Computed values

diamond (carbon), zinc interstitial, q = -1, 1 unpaired spin by DFT-r2SCAN → d(Zn–C) for the 4th nearest C atom 1.80 Å, Zn–C stretching force constant for the 4th nearest C atom 22.1 eV/Å², d(Zn–C) for the 5th nearest C atom 1.90 Å, Zn–C stretching force constant for the 5th nearest C atom 11.3 eV/Å²